Simulation summary

| Formula | Space group | Case | Theory | Result | experiment |
|---|---|---|---|---|---|
| Sr3Bi2Se6 | R-3m | neutral strontium antisite on the bismuth site, 33 atoms per supercell | HSE06+D3(BJ) | calculated widest gap near the Fermi level 1.138 eV; calculated gap between filled and empty levels 0.000 eV | - |
| AgAlGeSe4 | I-4 | bromine atom occupying a selenium lattice site, 1/20 substitution | DD-RSH-CAM | calculated widest gap near the Fermi level 1.238 eV; calculated gap between filled and empty levels 1.238 eV; net spin moment of the cell 1 μB; largest spin moment on one atom 0.237 μB | undoped AgAlGeSe4 (phase not stated): optical gap 2.02 eV (298 K) |